- Au3Zn2 in I4/mmm: r²SCAN+SOC calculated energy gap 0.0 eV
- MgPtCuPb in No. 216: DFT-HSE06 (remark: without LO-TO splitting) highest optical phonon frequency at Γ 217 cm-1